First-principles data

Compound & Space group & Method & Result \\
\hline
cubic Sc$_{2}$RuNi & #225 & DFT (r2SCAN) & single-crystal elastic constant C44 61.45 GPa; Poisson's ratio (Hill) 0.305; longitudinal wave speed c$_{L}$ in a polycrystal 5.808 km/s; isotropic aggregate V$_{S}$ 3.079 km/s; Debye temperature (elastic) 406.7 K \\
tetragonal CuCd$_{2}$InS$_{4}$ & #121 & SevenNet-0 (machine-learned potential) & single-crystal elastic constant C44 23.74 GPa; Poisson's ratio (Hill) 0.357; longitudinal wave speed c$_{L}$ in a polycrystal 4.067 km/s; isotropic aggregate V$_{S}$ 1.917 km/s; Debye temperature (elastic) 222.6 K \\
cubic Nb$_{2}$VMo & #225 & BEEF-vdW & single-crystal elastic constant C44 28.87 GPa; Poisson's ratio (Hill) 0.398; longitudinal wave speed c$_{L}$ in a polycrystal 5.429 km/s; isotropic aggregate V$_{S}$ 2.235 km/s; Debye temperature (elastic) 296.3 K \\
tetragonal MgAg$_{2}$SiTe$_{4}$ & #82 & PET-OMat-S (machine-learned potential) & single-crystal elastic constant C44 19.79 GPa; Poisson's ratio (Hill) 0.334; longitudinal wave speed c$_{L}$ in a polycrystal 3.386 km/s; isotropic aggregate V$_{S}$ 1.692 km/s; Debye temperature (elastic) 178.1 K \\
hexagonal CaAuAs & #186 & PET-OMAD-S (machine-learned potential) & single-crystal elastic constant C44 25.43 GPa; Poisson's ratio (Hill) 0.284; longitudinal wave speed c$_{L}$ in a polycrystal 3.645 km/s; isotropic aggregate V$_{S}$ 2.003 km/s; Debye temperature (elastic) 238.1 K \\
rhombohedral Ge$_{4}$SnSe$_{3}$Te$_{2}$ & #160 & PET-OMAD-S (machine-learned potential) & single-crystal elastic constant C44 31.58 GPa; Poisson's ratio (Hill) 0.267; longitudinal wave speed c$_{L}$ in a polycrystal 3.445 km/s; isotropic aggregate V$_{S}$ 1.942 km/s; Debye temperature (elastic) 221.9 K \\
tetragonal Ti$_{4}$TaCu$_{3}$ & #123 & MACE-MPA-0 (machine-learned potential) & single-crystal elastic constant C44 54.95 GPa; Poisson's ratio (Hill) 0.398; longitudinal wave speed c$_{L}$ in a polycrystal 4.576 km/s; isotropic aggregate V$_{S}$ 1.886 km/s; Debye temperature (elastic) 255.9 K \\
trigonal RbLiHgF$_{6}$ & #149 & PET-MAD-S 1.6 (machine-learned potential) & single-crystal elastic constant C44 11.91 GPa; Poisson's ratio (Hill) 0.341; longitudinal wave speed c$_{L}$ in a polycrystal 3.036 km/s; isotropic aggregate V$_{S}$ 1.493 km/s; Debye temperature (elastic) 192.7 K \\
tetragonal Ru$_{3}$Ga & #139 & MACE-MPA-0 (machine-learned potential) & single-crystal elastic constant C44 106.8 GPa; Poisson's ratio (Hill) 0.351; longitudinal wave speed c$_{L}$ in a polycrystal 5.468 km/s; isotropic aggregate V$_{S}$ 2.618 km/s; Debye temperature (elastic) 363.9 K \\
Ta2MoPd & P4/mmm & PET-MAD-S 1.6 (machine-learned potential) & single-crystal elastic constant C44 78.79 GPa; Poisson's ratio (Hill) 0.352; longitudinal wave speed c$_{L}$ in a polycrystal 4.473 km/s; isotropic aggregate V$_{S}$ 2.138 km/s; Debye temperature (elastic) 280.6 K \\
rhombohedral ordered Ga$_{0.2}$Al$_{0.8}$P & #160 & PET-OMAD-S+D3(BJ) (machine-learned potential) & single-crystal elastic constant C44 37.58 GPa; Poisson's ratio (Hill) 0.287; Vickers hardness (empirical model) 6.509 GPa; longitudinal wave speed c$_{L}$ in a polycrystal 7.214 km/s; isotropic aggregate V$_{S}$ 3.940 km/s; Debye temperature (elastic) 482.9 K \\
tetragonal YRuPdSi$_{2}$ & #119 & PET-OMat-S (machine-learned potential) & single-crystal elastic constant C44 77.44 GPa; Poisson's ratio (Hill) 0.267; longitudinal wave speed c$_{L}$ in a polycrystal 5.967 km/s; isotropic aggregate V$_{S}$ 3.365 km/s; Debye temperature (elastic) 435.5 K \\